When MnPtO4 (I41md) is calculated with r²SCAN+U shifted to the HSE06 gap, the calculated onset–gap separation (E_onset − E_gap) is 0.41 eV, the direct-transition absorption onset at α = 10 × 10⁴ cm⁻¹ is 2.69 eV, the α at 589 nm (direct transitions only) is 5.0 per μm and the maximum theoretical PV efficiency for a 0.5-micrometer-thick absorber (direct absorption only) is 20.9 %.